compound  system  theory  remark  result
SiI₃N(C(CH₃)(NCH₃))(CH₃)* → Me-amd* + SiI₃* on the Co/Si-terminated CoSi₂(110) surface  Me-amd: N,N'-dimethylacetamidinate  rev-vdW-DF2  not checked against measurements; a lower, chelated state may have been missed  reaction energy (each species adsorbed separately) -2.09 eV
the reaction CHC* → C2* + H* on Ru(10-15) precovered with 8.9 O per nm²  1.35 nm² cell  RPBE//rev-vdW-DF2  not checked against measurements; the layer rearranges into a higher form than its reference, and a lower one may exist; the search may have missed a lower arrangement of the layer  reaction energy (each species adsorbed separately) 0.69 eV
Cl-terminated (-111) surface of monoclinic HfO₂ with 9.2 Cl atoms per nm²  ligand transfer Cl* + HCOOH → HCOO* + HCl, which hands HCOO to a top Hf atom (originally bonded to 4 O and 3 Cl), 1.31 nm² cell  r2SCAN+rVV10  not checked against measurements; a far lower form of the product probably exists; includes the strain of a crowded layer; the product has a lower form  reaction energy (from the separated reactants to the separated products) 0.21 eV
reaction Zr(Cp)* → Zr(cyclo[CCHCHCHCH])* + H* on Al-terminated D023-ZrAl3(110)  -  optB88-vdW//rev-vdW-DF2  this method puts whole depositions too far uphill  reaction energy (each species adsorbed separately) 0.58 eV
the reaction SiH2N(CH3)2* → SiHN(CH3)2* + H* on Si-terminated HfSi(210) (axes b < c < a)  -  rev-vdW-DF2  not checked against measurements  reaction energy (each species adsorbed separately) 0.05 eV
elementary step MoOCl₄(ads) + SiCl₃(ads) → MoOCl₃(ads) + SiCl₄(ads) on Mo/Si-terminated tetragonal MoSi₂(110)  -  optB88-vdW//rev-vdW-DF2  this method puts whole depositions too far uphill  reaction energy (each species adsorbed separately) -0.31 eV
reaction HfCp(NH)* → Hf(NH)* + (Cp)* on Hf/N-terminated HfN(100)  -  r2SCAN+rVV10//rev-vdW-DF2  this method puts whole depositions too far uphill  reaction energy (each species adsorbed separately) 1.10 eV
carbon-bridged OSG (SiCOH) with bridging CH₂:O = 1:3 (model Si₃₂C₁₆O₄₈H₃₂)  reaction Si-O + H2S → Si-SH + H-O of one molecule with one Si-O bond, lowest found in a search over such bonds  r2SCAN+rVV10  this method missed its lab check on reaction energies; the glass is a bond-switching model  reaction energy (from the free gas and the empty glass, negative if favourable) 0.33 eV
reaction NH* → H* + N* on Al/Cu-terminated θ-CuAl2(101)  -  RPBE//rev-vdW-DF2  not checked against measurements; the surface itself rearranges  reaction energy (each species adsorbed separately) 0.26 eV
a-SiO₂ surface with an areal OH density of 4.1 × 10¹⁴ cm⁻²  reaction O-H* + O-Al(OMe)2* → (O)2Al(OMe)* + MeOH (later ligand exchange; following O-H* + Al(OMe)3 → O-Al(OMe)2* + MeOH; the grafted Al is bonded to one O and one OH of the surface), 1.45 nm² cell  RPBE//r2SCAN+rVV10  not checked against measurements; one patch of a glass that a learned potential made  reaction energy (to the separated products) 1.20 eV; reaction energy (to the separated products, at the best site found) 1.11 eV; reaction energy (to the adsorbed products, before desorption) -0.15 eV; desorption energy of the gaseous product 1.35 eV
Zn₂SiO₄ (amorphous)  reaction Zn-O + H2 → Zn-H + H-O of one molecule with one Zn-O bond, mean over 3 typical bonds  r2SCAN+rVV10  this method missed its lab check on reaction energies; a learned potential made the glass; the search is unsure in glasses with a metal; reducing the cations instead may be far more favourable  reaction energy (from the free gas and the empty glass, negative if favourable) 1.44 eV
I-transfer step SiI₂OC(CH₃)(CHC(CH₃)(O))* → SiIOC(CH₃)(CHC(CH₃)(O))* + I* on the Sc/Si-terminated ScSi(010) surface (axes c < a < b)  -  r2SCAN+rVV10//rev-vdW-DF2  not checked against measurements  reaction energy (each species adsorbed separately) -1.31 eV